Simulation summary

V_O near the SiO2/4H-SiC interface, polar (0001) and (000-1) faces, 0.7 Å into the amorphous SiO2 from interface 2, the C face, (000-1), of 4H-SiC against SiO2, at a site bonded to 1 C + 1 Si
functional: HSE06
remark: one site in one model; this method missed its lab check
isotropic Si-29 hyperfine coupling constant of the atom with the largest spin density, charge state -1: -1210.4 MHz

near-interface H interstitial in Si3N4/Si(001), 0.3 Å into the Si from interface 2, bonded to 1 N at charge +1, bonded to 1 N at charge -1
functional: HSE06
remark: one site in one model; the H stays a proton, with its electrons on the stack's own atoms; this method missed its lab check
isotropic Si-29 hyperfine coupling constant of the atom with the largest spin density, charge state 0: -335.7 MHz

hydrogen interstitial (H_i) in the vicinity of the Si(001)–SiO2 interface (structural model 3), bonded to 2 Si (charge +1) or 1 Si (charge -1), 8.3 Å into Si from interface 1
functional: HSE06
remark: one site in one model; this method missed its lab check
isotropic Si-29 hyperfine coupling constant of the atom with the largest spin density, charge state 0: -132.7 MHz

vacant N site near the interface of SiO2 on Si3N4, 6.2 Å from interface 2 in a-Si3N4, coordinated by 3 Si
functional: HSE06
remark: one site in one model; this method missed its lab check
isotropic Si-29 hyperfine coupling constant of the atom with the largest spin density, charge state +2: -791.2 MHz